According to HSE06, a neutral La interstitial in La4Cu3S4O4 in Fmm2 (30-atom cell) has a DOS within ~0.4 eV of EF of 0.095 states/eV per atom. According to r²SCAN+rVV10, Cr substituting for W in W2C in P-31m (1 in 18) has a DOS within ~0.4 eV of EF of 0.552 states/eV per atom. According to GAM, neutral germanium on the gallium site (Ge_Ga) in tetragonal GaFe5Ge2 in #139 (supercell size: 32 atoms) has a DOS within ~0.4 eV of EF of 0.943 states/eV per atom, a spin polarization near the Fermi level of -55.96 %, a total magnetic moment per cell of 41.77 μB and a maximum spin magnetic moment on a single atom of 2.744 μB. According to HSE06, Zr substituting for V in VMo4 in R-3m (1 in 7) has a DOS within ~0.4 eV of EF of 0.407 states/eV per atom. At the r2SCAN level, cubic SnAl4Y in #216 shows a DOS within ~0.4 eV of EF of 0.541 states/eV per atom. According to BEEF-vdW, a neutral strontium vacancy defect (Vac_Sr) in rhombohedral Cu2NiSr in #160 (supercell size: 32 atoms) has a DOS within ~0.4 eV of EF of 0.501 states/eV per atom. At the AM05 level, an antimony-for-cobalt substitution (Sb_Co) in Heusler AlCo2Ta (1 out of 16) shows a DOS within ~0.4 eV of EF of 0.731 states/eV per atom, a spin polarization near the Fermi level of -22.22 %, a total magnetic moment per cell of 12.39 μB and a maximum spin magnetic moment on a single atom of 0.904 μB. According to r²SCAN+SOC, TaMo6 in R-3 has a DOS within ~0.4 eV of EF of 0.508 states/eV per atom. At the PBEsol level, Lu substituting for Nb in A15 Nb3Al in Pm-3n (16.7% Lu) shows a DOS within ~0.4 eV of EF of 1.164 states/eV per atom. At the PBEsol level, neutral palladium on the nickel site (Pd_Ni) (11-fold site) in monoclinic Ni3PdZr3As4 in #6 (supercell size: 33 atoms) shows a DOS within ~0.4 eV of EF of 0.383 states/eV per atom. At the HISS level, tetragonal MoHf2Si2 in #127 shows a DOS within ~0.4 eV of EF of 0.237 states/eV per atom. According to LDA, a bismuth-for-nickel substitution (Bi_Ni) in tetragonal Rh2NiS4 in #141 (1 out of 4) has a DOS within ~0.4 eV of EF of 0.511 states/eV per atom. According to WC, tetragonal Ba4As in #87 has a DOS within ~0.4 eV of EF of 0.856 states/eV per atom. At the r²SCAN+D3(BJ) level, a neutral palladium vacancy defect (Vac_Pd) (site 2 of 3) in orthorhombic Cu3Pd5 in #65 (supercell size: 32 atoms) shows a DOS within ~0.4 eV of EF of 0.839 states/eV per atom. At the LDA level, monoclinic Ti6CN3 in #11 shows a DOS within ~0.4 eV of EF of 0.494 states/eV per atom. At the HISS level, a neutral magnesium vacancy defect (Vac_Mg) (next to 6 Mg and 6 Sc) in tetragonal Sc4Mg5 in #139 (supercell size: 27 atoms) (remark: doubtful: the average over energy may be far from the value at the Fermi level itself, and can even change the other way) shows a DOS within ~0.4 eV of EF of 0.641 states/eV per atom. At the LDA level, a neutral Bi vacancy in CaCu2Bi2O4Se2 in I4/mmm (33-atom cell) shows a DOS within ~0.4 eV of EF of 0.722 states/eV per atom. According to AM05, a gold-for-platinum substitution (Au_Pt) (11-fold site) in trigonal Pt2Si in #157 (1 out of 18) has a DOS within ~0.4 eV of EF of 0.141 states/eV per atom. At the SOGGA level, a neutral sulfur vacancy defect (Vac_S) (next to 1 Ni) in a sheet of Ta2NiS6 (supercell size: 27 atoms) shows a DOS within ~0.4 eV of EF of 0.283 states/eV per atom, a spin polarization near the Fermi level of 1.46 % and a maximum spin magnetic moment on a single atom of 0.410 μB. According to HSE06, a neutral boron vacancy defect (Vac_B) in cubic InZr3B in #221 (supercell size: 35 atoms) has a DOS within ~0.4 eV of EF of 0.552 states/eV per atom. According to LDA, a manganese-for-gold substitution (Mn_Au) in cubic In2Au in #225 (1 out of 8) (remark: doubtful: a missing or small moment may come from starting with too little spin, or none) has a DOS within ~0.4 eV of EF of 0.458 states/eV per atom. At the TASK level, a platinum-for-palladium substitution (Pt_Pd) in tetragonal Pd2YSi2 in #139 (with 5.56% platinum) shows a DOS within ~0.4 eV of EF of 0.416 states/eV per atom. According to r2SCAN, monoclinic CoRh3Zr4 in #6 has a DOS within ~0.4 eV of EF of 0.613 states/eV per atom. According to r²SCAN+SOC, a sulfur-for-selenium substitution (S_Se) (next to 3 Ta) in trigonal TaZrSe4 in #164 (1 out of 16) has a DOS within ~0.4 eV of EF of 0.360 states/eV per atom.